Within MACE-MPA-0 (machine-learned potential), the strontium lead tin oxide SrPbSn$_{2}$O$_{6}$ (Amm2) (uniaxial strain ε = +3% along [010]) is found to have an elastic strain energy of 6.142 meV atom⁻¹ and a stress along the uniaxial loading direction (positive for tension) of 4.533 GPa.

Within MACE-MPA-0 (machine-learned potential), ordered Sn$_{0.5}$Si$_{0.25}$Ge$_{0.25}$O$_{2}$ (Immm) (+3% (001) biaxial strain) is found to have an elastic strain energy of 33.06 meV atom⁻¹ and an average in-plane normal stress (+ tensile, − compressive) of 15.52 GPa.

Within DFT (PBEsol), ordered Hf$_{0.5}$Ti$_{0.5}$O$_{2}$ (C2) (+2% equibiaxial strain in (001), other strain components zero) (remark: doubtful) is found to have an elastic strain energy of 10.77 meV atom⁻¹.

the titanium niobium aluminum carbide Ti$_{3}$Nb$_{3}$Al$_{2}$C$_{4}$ (P3m1) (+1.5% (0001) biaxial strain) was studied in PET-OMAD-S (machine-learned potential), where its elastic strain energy equals 5.705 meV atom⁻¹ and its average in-plane normal stress (+ tensile, − compressive) equals 4.651 GPa.

Within DFT (PBE), SiO2 (P6222) (-2.25% uniaxial strain along [0001], other dimensions held) (remark: doubtful) is found to have an elastic strain energy of 4.313 meV atom⁻¹.

the magnesium nickel oxide MgNiO$_{2}$ (R$\bar{3}$m) (-2.4% (0001) biaxial strain) was studied in rigid-ion Morse (force field), where its elastic strain energy equals 13.09 meV atom⁻¹ and its average in-plane normal stress (+ tensile, − compressive) equals -9.716 GPa.

ordered Ge$_{0.25}$Si$_{0.75}$O$_{2}$ (Cmmm) (+3% equibiaxial strain in (010), other strain components zero) was studied in rigid-ion Morse (force field), where its elastic strain energy equals 34.73 meV atom⁻¹ and its average in-plane normal stress (+ tensile, − compressive) equals 20.01 GPa.

GaB$_{5}$As$_{6}$ (Pmm2) (-3% strain along the [001] axis, no transverse cell relaxation) was studied in r2SCAN meta-GGA, where its elastic strain energy equals 10.72 meV atom⁻¹ and its stress along the uniaxial loading direction (positive for tension) equals -7.634 GPa.

Within MACE-MPA-0 (machine-learned potential), Li$_{8}$PbO$_{6}$ (octalithium plumbate) (R$\bar{3}$) (-3% (11$\bar{2}$0) biaxial strain) is found to have an elastic strain energy of 8.854 meV atom⁻¹ and an average in-plane normal stress (+ tensile, − compressive) of -5.111 GPa.

the iron copper iridium selenide FeCuIr$_{4}$Se$_{8}$ (F$\bar{4}$3m) (uniaxial strain ε = +1% along [001]) was studied in PET-OMat-S (machine-learned potential) (remark: not the ground state), where its elastic strain energy equals 0.495 meV atom⁻¹ and its stress along the uniaxial loading direction (positive for tension) equals 0.800 GPa.

Within WC, SrCaCd4Sb4 (P-3m1) (-0.5% biaxial strain in the (0001) plane) (remark: doubtful: it includes the strain energy of another functional's geometry) is found to have an elastic strain energy of 0.344 meV atom⁻¹.

Within MACE-MPA-0 (machine-learned potential), ZrPdSn (F-43m) (+0.75% biaxial strain in the (111) plane) is found to have an elastic strain energy of 1.546 meV atom⁻¹ and an average in-plane normal stress (+ tensile, − compressive) of 1.497 GPa.

the strontium copper oxide SrCu$_{2}$O$_{3}$ (Cmmm) (-3.6% (010) biaxial strain) was studied in PET-MAD-S 1.6 (machine-learned potential), where its elastic strain energy equals 21.26 meV atom⁻¹ and its average in-plane normal stress (+ tensile, − compressive) equals -7.737 GPa.

A two-dimensional structure of GeTe (germanium monotelluride) (in-plane strain: +1%, biaxial) was studied in r2SCAN meta-GGA, where its elastic strain energy equals 1.124 meV atom⁻¹ and its average in-plane stress σ$_{2D}$ (+ tensile, − compressive) equals 0.430 N/m.

Within PET-MAD-S 1.6 (machine-learned potential), α-silicon nitride (uniaxial strain ε = -0.5% along [0001]) is found to have an elastic strain energy of 0.330 meV atom⁻¹ and a stress along the uniaxial loading direction (positive for tension) of -2.008 GPa.

Within DFT-LDA, ZrSiO$_{4}$ (zirconium orthosilicate) (F$\bar{4}$3m) (-1.5% equibiaxial strain in (110), other strain components zero) is found to have an elastic strain energy of 7.751 meV atom⁻¹ and an average in-plane normal stress (+ tensile, − compressive) of -3.713 GPa.